Formula  Space group  Case  Theory  Work function Φ [eV]
famatinite (Cu<sub>3</sub>SbS<sub>4</sub>)  -  (110) surface plane, outermost layer S, subsurface 2 Cu  r2SCAN  5.56
La<sub>6</sub>Ir<sub>2</sub>O (10-1) surface  P2<sub>1</sub>/c, #14  outermost layer Ir, subsurface La  r2SCAN  3.02
BaSrMg2  Fm-3m  (111) surface, ending in Mg over Sr  r2SCAN  2.88
Sr<sub>3</sub>Zn<sub>2</sub>In<sub>4</sub> (100) surface  C2/m, #12  outermost layer In, subsurface Sr  r2SCAN  3.38
YbPdSn (11-21) surface  P-62m, #189  outermost layer PdSn, subsurface Yb  r2SCAN  4.11
HfZr<sub>5</sub>N<sub>6</sub> (010) surface  C2/m, #12  outermost layer Zr<sub>2</sub>N<sub>2</sub>, subsurface HfZrN<sub>2</sub>  r2SCAN  2.87
cubic Zr<sub>2</sub>C (111) surface  Fd-3m, #227  outermost layer 4 Zr, subsurface 3 C  r2SCAN  4.47
LaAsS (001) surface  Pnma, #62  outermost layer LaS, subsurface As  r2SCAN  4.02
La<sub>3</sub>Os<sub>2</sub>O<sub>10</sub> (111) surface  C2/m, #12  outermost layer a half layer of O, subsurface O, La, OsO, O and O  r2SCAN  4.93
Sc<sub>5</sub>SiTe<sub>5</sub> (010) surface  C2/m, #12  outermost layer Sc<sub>5</sub>SiTe<sub>5</sub>, subsurface Sc<sub>5</sub>SiTe<sub>5</sub>  r²SCAN+rVV10  4.08
NiIrCuGa  F-43m  (111) surface, ending in Ni over Cu  r2SCAN  4.90
V<sub>3</sub>Al<sub>2</sub>C (111) surface  P4<sub>1</sub>32, #213  outermost layer V<sub>3</sub>C, subsurface Al  r2SCAN  3.75
InSn2Sb  I-42d  (112) surface, ending in InSb over 2 Sn  r²SCAN+rVV10  4.13
PtIn<sub>2</sub> (100) surface  Fm-3m, #225  outermost layer Pt, subsurface 2 In  r2SCAN  4.60
Ba4RhAuZn2  P-6m2  (0001) surface, ending in Ba over RhZn  r²SCAN+rVV10  2.49
SrLaRh<sub>4</sub> (100) surface  F-43m, #216  outermost layer 2 Rh, subsurface La  r2SCAN  3.97
Sc<sub>2</sub>NiSi<sub>2</sub> (010) surface  C2/m, #12  outermost layer Sc<sub>2</sub>NiSi<sub>2</sub>, subsurface Sc<sub>2</sub>NiSi<sub>2</sub>  r2SCAN  4.05
Sc<sub>5</sub>AsTe<sub>5</sub> (001) surface  C2/m, #12  outermost layer a half layer of Te, subsurface Te and Sc  r²SCAN+rVV10  4.36
La<sub>3</sub>Co<sub>2</sub>B<sub>2</sub>N<sub>3</sub> (110) surface  I4/mmm, #139  outermost layer La<sub>3</sub>B<sub>2</sub>N<sub>3</sub>, subsurface 2 Co  r2SCAN  1.95
B2 YZn  Pm-3m  (111) surface, ending in half a plane of Zn over Y  r2SCAN  3.21
Mg<sub>4</sub>Pt<sub>3</sub>Au (101) surface  P4/mmm, #123  outermost layer a half layer of Pt, subsurface Mg  r2SCAN  3.79
SrRhPt (011) surface  Imma, #74  outermost layer a half layer of Pt, subsurface Sr  r2SCAN  2.50
TiW<sub>5</sub> (110) surface  Cmmm, #65  outermost layer W, subsurface W, W, W and W  r2SCAN  4.26
C15b ZrCu<sub>5</sub> (100) surface  -  outermost layer a half layer of Cu, subsurface 2 Cu  r2SCAN  4.62